crystal & symmetry & case & method & remark & maximum PF/τ at 300 K [×10¹⁰ W/(m K² s)] & maximum PF/τ at 600 K [×10¹⁰ W/(m K² s)] & maximum PF/τ at 900 K [×10¹⁰ W/(m K² s)] \\
\hline
stannite-type CdCu2SiTe4 & - & valence-band holes & HSE06 + SOC & - & 5.1 & 17 & 36 \\
Mo2CaO7 & P2_1 & valence-band holes & r2SCAN + SOC & The holes are so heavy that they may hop rather than move in bands, which the calculation assumes & 1.3 & 1.4 & 1.6 \\
Bi4BaO6Br2 & I4/mmm & mobile electrons & HSE06 + SOC & - & 2.9 & 7.0 & 11 \\
BaTeO4 & P2_1/c & mobile electrons & r2SCAN + SOC & - & 3.1 & 8.1 & 13 \\
cubic antiperovskite Ca3GeO & Pm-3m & electrons & r2SCAN + SOC & The undoped crystal's own electrons and holes change the coefficient by 10 μV/K or more up to 10¹⁹ per cm³ at 600 K and up to 10¹⁹ at 900 K, and the second set's often at heavier doping and lower temperature too. Those values, of which some even have their sign reversed, hang on the gap, and on giving electrons and holes the same relaxation time. r2SCAN usually makes a gap too narrow. HSE06 gives these bands a gap of 0.44 eV & 4.5 & 12 & 21 \\
Mg2GaPN4 & Pmn21 & electrons & r2SCAN + SOC & - & 2.5 & 6.8 & 12 \\
CaBa2O3 & P-3m1 & valence-band holes & HSE06 + SOC & - & 25 & 43 & 48 \\
Al3LaSrO7 & Cmm2 & valence-band holes & r2SCAN + SOC & The holes are so heavy that they may hop rather than move in bands, which the calculation assumes & 8.4 & 10 & 10 \\